{"compound": "Mo(110) (clean surface)", "system": "MoO2Cl2 adsorbed on a full inhibitor layer of acetic acid (bound by AcOH → C2H3O* + O* + ½ H2; 3.9 per nm²), surface cell area 1.54 nm²", "method": "r²SCAN+rVV10", "d_min(Mo_mol–Mo_surf) [Å]": 2.70}